Simulation summary

tetragonal Fe4Pd3Pt [P4/mmm]
functional: PET-OMat-S (machine-learned potential)
wavenumber of the lowest-lying optical phonon at the Brillouin zone centre (negative if imaginary): 57.60 cm⁻¹

monoclinic Cu2Mn2O6Te [C2/m]
functional: PET-OMat-S (machine-learned potential)
remark: not the ground state
wavenumber of the lowest-lying optical phonon at the Brillouin zone centre (negative if imaginary): -129.8 cm⁻¹

orthorhombic Ag2LiPd4 [Immm]
functional: SevenNet-0 (machine-learned potential)
wavenumber of the lowest-lying optical phonon at the Brillouin zone centre (negative if imaginary): 26.40 cm⁻¹

tetragonal CdGe2PdPt [I-4m2]
functional: MACE-MPA-0 (machine-learned potential)
remark: doubtful: it relaxed to a cell whose proportions differ from the given one's by over 8%
wavenumber of the lowest-lying optical phonon at the Brillouin zone centre (negative if imaginary): 25.28 cm⁻¹

tetragonal Ca2Ni2O5 [P4/mmm]
functional: MACE-MPA-0 (machine-learned potential)
wavenumber of the lowest-lying optical phonon at the Brillouin zone centre (negative if imaginary): -76.03 cm⁻¹

cubic Ag3PSe4 [P-43m]
functional: MACE-MPA-0 (machine-learned potential)
wavenumber of the lowest-lying optical phonon at the Brillouin zone centre (negative if imaginary): 11.62 cm⁻¹

hexagonal Mg3Si2Y3Zn [P-62m]
functional: PET-MAD-S 1.6 (machine-learned potential)
wavenumber of the lowest-lying optical phonon at the Brillouin zone centre (negative if imaginary): 126.1 cm⁻¹

tetragonal Al7CaSr2 [P-4m2]
functional: MACE-MPA-0 (machine-learned potential)
wavenumber of the lowest-lying optical phonon at the Brillouin zone centre (negative if imaginary): 59.78 cm⁻¹

monoclinic C4MoW2Zr [C2/m]
functional: MACE-MPA-0 (machine-learned potential)
wavenumber of the lowest-lying optical phonon at the Brillouin zone centre (negative if imaginary): -63.49 cm⁻¹

Ga7Bi3As2Sb2 [R3m]
functional: PET-MAD-S 1.6 (machine-learned potential)
wavenumber of the lowest-lying optical phonon at the Brillouin zone centre (negative if imaginary): 23.92 cm⁻¹

CdZnGeO4 [P2/m]
functional: MACE-MPA-0 (machine-learned potential)
wavenumber of the lowest-lying optical phonon at the Brillouin zone centre (negative if imaginary): 72.11 cm⁻¹

rhombohedral Cu3Ni3Ti2 [R32]
functional: MACE-MPA-0 (machine-learned potential)
wavenumber of the lowest-lying optical phonon at the Brillouin zone centre (negative if imaginary): 82.14 cm⁻¹

Be2Hf [P6/mmm], +2.25% uniaxial strain along [11-20], other dimensions held
functional: PBEsol
wavenumber of the lowest-lying optical phonon at the Brillouin zone centre (negative if imaginary): 358.9 cm⁻¹

trigonal AsBiRb2Sn2 [P3m1]
functional: PBEsol
wavenumber of the lowest-lying optical phonon at the Brillouin zone centre (negative if imaginary): 28.66 cm⁻¹

triclinic C4H5BrN2O [P-1], pressure: 2 GPa
functional: r²SCAN+D3(BJ)
wavenumber of the lowest-lying optical phonon at the Brillouin zone centre (negative if imaginary): 44.23 cm⁻¹

tetragonal MnPd6Sc [P4/mmm]
functional: LDA
wavenumber of the lowest-lying optical phonon at the Brillouin zone centre (negative if imaginary): 104.9 cm⁻¹